Simulation summary

[r2SCAN meta-GGA] Ag3Au2In2 (space group C2/m): C44 = 30.7 GPa, C55 = 18.9 GPa, C66 = 40.2 GPa, C15 = -0.2 GPa, C25 = 0.7 GPa, C35 = 0.2 GPa
[r2SCAN meta-GGA] Zr2NiGeSi (space group C2/m): C44 = 113 GPa, C55 = 90.9 GPa, C66 = 98.6 GPa, C15 = -13.0 GPa, C25 = 15.7 GPa, C35 = 3.8 GPa
[r2SCAN meta-GGA] NiPdAg (space group P4/nmm): C11 = 209 GPa, C12 = 103 GPa, C13 = 140 GPa, C33 = 176 GPa, C44 = 72.0 GPa, C66 = 52.5 GPa
[r2SCAN meta-GGA] Nb2Rh5Al (space group Pbam): C44 = 130 GPa, C55 = 132 GPa, C66 = 87.1 GPa
[r2SCAN meta-GGA] YPdAl6 (space group P4/mmm): C11 = 160 GPa, C12 = 45.7 GPa, C13 = 74.4 GPa, C33 = 142 GPa, C44 = 62.5 GPa, C66 = 47.0 GPa
[r2SCAN meta-GGA] Pb2O(SO4) (space group C2/m): C44 = 7.1 GPa, C55 = 25.7 GPa, C66 = 14.4 GPa, C15 = 5.1 GPa, C25 = 4.7 GPa, C35 = -14.8 GPa
[r2SCAN meta-GGA] TaNbIrPt (space group Pmmm): C11 = 486 GPa, C12 = 183 GPa, C13 = 184 GPa, C22 = 361 GPa, C23 = 259 GPa, C33 = 362 GPa
[r2SCAN meta-GGA] YMg11Al (space group C2/m): C46 = -0.2 GPa
[r2SCAN meta-GGA] ScOsGe (space group P-62m): C11 = 335 GPa, C12 = 114 GPa, C13 = 137 GPa, C33 = 205 GPa, C44 = 133 GPa
[r2SCAN meta-GGA] turquoise (CuAl6(PO4)4(OH)8·4H2O): C11 = 154 GPa, C12 = 49.1 GPa, C13 = 47.8 GPa, C22 = 174 GPa, C23 = 50.2 GPa, C33 = 196 GPa
[r2SCAN meta-GGA] ScHfNiIr (space group F-43m): C11 = 210 GPa, C12 = 142 GPa, C44 = 70.7 GPa
[r2SCAN meta-GGA] Y5Cu2Te (space group I4/mcm): C11 = 91.8 GPa, C12 = 45.1 GPa, C13 = 44.1 GPa, C33 = 93.7 GPa, C44 = 39.1 GPa, C66 = 18.1 GPa
[r2SCAN+rVV10] Pr(NH2SO3)3·2H2O (space group P-1): C11 = 61.8 GPa, C12 = 10.5 GPa, C13 = 20.3 GPa, C22 = 38.8 GPa, C23 = 23.1 GPa, C33 = 69.2 GPa
[r2SCAN+U] CaCoTeO6 (space group Cc): C46 = 14.4 GPa
[r2SCAN+rVV10] C12H12N2O16Yb2 (space group P-1): C44 = 29.3 GPa, C55 = 21.9 GPa, C66 = 34.4 GPa, C14 = 5.3 GPa, C15 = -20.2 GPa, C16 = -6.9 GPa
[r2SCAN meta-GGA] SrBiGaO5 (space group C2/c) (remark: elastically unstable): C46 = 34.3 GPa